DFT results

cubic Cu3TaPdTe4 in P-43m, temperature: 300, bands: hse06, carriers: holes, doping: 19
functional: phonons at Γ and the response to a field (r2SCAN)
static permittivity, as AMSET was given it: 12.8
polar phonon's effective energy: 11 meV

hexagonal NaNbO2 in P6_3/mmc, temperature: 300, bands: hse06, carriers: holes, doping: 19
functional: phonons at Γ and the response to a field (r2SCAN)
static permittivity, as AMSET was given it: 10.7
polar phonon's effective energy: 59 meV